{"compound": "CMoNZr", "space_group": "P3̄m1, no. 164", "system": "+1.5% biaxial strain in the (0001) plane", "method": "PET-MAD-S 1.6 (machine-learned potential)", "volume [Å³ per atom]": 12}
{"compound": "AlAs₃Ga₂", "space_group": "P3m1, no. 156", "method": "LDA", "volume [Å³ per atom]": 23}